Simulation summary

## AuRuY [Imma, orthorhombic]
HLE17 results
density of states within about 0.2 eV of the Fermi level: 0.910 states/eV per atom